DFT results

When a neutral Cu vacancy (V_{Cu}) (site 3 of 3) in Cu₆Ni₆La [No. 12] (26-atom supercell, elemental reference states) is calculated with HSE06 (remark: doubtful: it includes the strain energy of another functional's geometry), the E_form is 0.98 eV. We ran r2SCAN+rVV10+SOC on a neutral Se vacancy (V_{Se}) (site 1 of 2) in Pb₆S₂Se₃Te [No. 164] (48-atom supercell, elemental reference states) (remark: doubtful: it includes the strain energy of another functional's geometry) and found that its E_form is 2.29 eV. We ran SevenNet-l3i5 (machine-learned potential) on a neutral Fe vacancy (V_{Fe}) in Al₄CoFe₂ [No. 139] (28-atom supercell, elemental reference states) and found that its E_form is 0.99 eV. We ran MS0 on a neutral P self-interstitial (Pᵢ) in Ga₃P₂As [No. 12] (36-atom supercell, elemental reference states) (remark: doubtful: it includes the strain energy of another functional's geometry) and found that its E_form is 3.21 eV. When a neutral O vacancy (V_{O}) (next to 1 Sn and 3 Zn) in Sn₂Zn₃MgO₈ [No. 44] (28-atom supercell, elemental reference states) is calculated with HSE06 (remark: doubtful: it includes the strain energy of another functional's geometry), the E_form is 4.13 eV. We ran rVV10 on a neutral S vacancy (Vac_{S}) (site 6 of 6) in VMo₃S₆Se₂ [No. 8] (24-atom supercell, elemental reference states) and found that its E_form is 2.87 eV. When a neutral Ti vacancy (V_{Ti}) in RhNb₄Ti₄ [No. 139] (27-atom supercell, elemental reference states) is calculated with r2SCAN, the E_form is 2.77 eV. When a neutral Na vacancy (V_{Na}) in Na₆OTe₂ [No. 164] (27-atom supercell, elemental reference states) is calculated with PBEsol, the E_form is 2.28 eV.